Computed values

methylated a-SiO2 (SiOCH model) with 2.8 Si-CH3 and 1.4 OH per nm², tricarbonyl(trimethylenemethane)ruthenium adsorbed on a full inhibitor layer of butyl(dimethylamino)dimethylsilane (bound by SiMe2(nBu)(NMe2) + H* → SiC6H15* + C2H7N; 0.7 per nm²), A = 1.45 nm² per cell by HSE06-D3(BJ)//r²SCAN+rVV10 (remark: not checked against measurements; one patch of a glass that a learned potential made; the slab may have a lower form) => molecular adsorption energy (negative if bound) -0.67 eV